Computed values

DFT-r2SCAN predicts that Cr1 Fe4 Pt18 V1 [I4/mmm, no. 139] (-2.4% biaxial strain parallel to (001), zero out-of-plane strain) (remark: not the ground state) has a net spin moment of 0.98 μB per atom.